First-principles data

formula	space group	system	method	result
TaPbSe<sub>2</sub>	No. 187	sheared by +2.25% between the [0001] and [1-100] axes	DFT (PBE)	average nearest-neighbor distance 2.729 Å; minimum distance from Se to its nearest neighbors 2.608 Å; longest Se–neighbour distance in the first coordination sphere 2.610 Å
fluorite-type cobalt disilicide	No. 225	+1% strain along the [111] axis, no transverse cell relaxation	DFT (PBEsol)	average nearest-neighbor distance 2.306 Å; minimum distance from Co to its nearest neighbors 2.306 Å; longest Co–neighbour distance in the first coordination sphere 2.315 Å